Mg₈Bi (101) surface (I4/mmm), 12.1 Å film | MS-PBEl (remark: doubtful: it includes the strain energy of another functional's geometry) | surface energy 0.7 J/m2
Cd2ZnSeTe2 (Cm), (010) surface, 4.4 Å film | PBEsol | surface energy 0.3 J/m2
copper gallium telluride (CuGaTe₂) (P3m1), (112̄0) facet, 8.5 Å film | PET-OMat-S (machine-learned potential) | surface energy 0.2 J/m2
LaYGa₂ (110) surface (P4/mmm), 15.3 Å film | optPBE-vdW (remark: doubtful: it includes the strain energy of another functional's geometry) | surface energy 1.0 J/m2
Fe₄Pt₃Ni (110) surface (P4/mmm), 3.8 Å film | SOGGA (remark: doubtful: it includes the strain energy of another functional's geometry) | surface energy 2.6 J/m2
Ta₄Mo₃ (100) surface (C2/m), 10.1 Å film | r2SCAN+rVV10 (remark: doubtful: it includes the strain energy of another functional's geometry) | surface energy 3.3 J/m2
HfFeGe (001) surface (I4/mmm), 6.6 Å film | optB86b-vdW (remark: doubtful: it includes the strain energy of another functional's geometry) | surface energy 1.9 J/m2
Ni₆Cu₃Sn₂Sb (101̄0) surface (P3̄m1), 10.8 Å film | LDA (remark: doubtful: it includes the strain energy of another functional's geometry) | surface energy 1.7 J/m2
SnTaO₃ (100) surface (C2), 5.2 Å film | r2SCAN+D3(BJ)-ATM | surface energy 0.8 J/m2
TiNbMo₂ (110) surface (Fm3̄m), 8.9 Å film | PET-MAD-S 1.6 (machine-learned potential) | surface energy 2.5 J/m2
vanadium monoxide (VO) (P4/nmm), (001) facet, 13.4 Å film | PBEsol+U (remark: doubtful: it includes the strain energy of another functional's geometry) | surface energy -2.7 J/m2
SrLaCu₂Sb₂ (112̄0) surface (P3̄m1), 6.6 Å film | LDA (remark: doubtful: it includes the strain energy of another functional's geometry) | surface energy 1.1 J/m2